Computed values

erbium(III) chloride (ErCl3) in C2/m | B3LYP (remark: it relaxed far from the starting structure; 4f levels left out) | calculated Eg (direct) 7.03 eV